Computed values

| Compound | Symmetry | Method | Electron effective mass m* [m₀] |
|---|---|---|---|
| triclinic Sm₃CBr₅ | P1̄, No. 2 | r²SCAN+rVV10 | 1.80 |
| hexagonal Gd(SH)₃ | P6₃/m, No. 176 | r²SCAN | 14.00 |
| monoclinic K₃CePu₂O₉ | Cm, No. 8 | r²SCAN | 15.00 |
| rhombohedral Pb₅Zr₃Ti₂O₁₅ | R3m, No. 160 | r²SCAN | 5.10 |